When the reaction AlBr* + F* + HBr(g) → AlBr2* + HF(g) at a top Al atom (originally bonded to 5 F) on α-AlF3(01-12) at its fivefold site (1.92 nm² cell) is calculated with rev-vdW-DF2//r2SCAN+rVV10 (remark: not checked against measurements; a state may be metastable), the reaction energy of the ligand's uptake is 0.61 eV. We ran r2SCAN+rVV10 on the reaction Mg* + F* + Si(CH3)3(OCH3)(g) → Mg(OCH3)* + SiF(CH3)3(g) at a top Mg atom (originally bonded to 5 F) on MgF$_2$(110) (1.58 nm² surface cell) (remark: not checked against measurements) and found that its reaction energy of the ligand's uptake is 0.11 eV.